Computed values

We ran DFT-PBEsol on N diffusion along the Σ17 (530)[001] symmetric tilt grain boundary in bcc Mo (remark: the same calculation in r2SCAN missed its lab check) and found that its segregation energy relative to the most stable site in bulk Mo (negative = favourable) is -1.89 eV.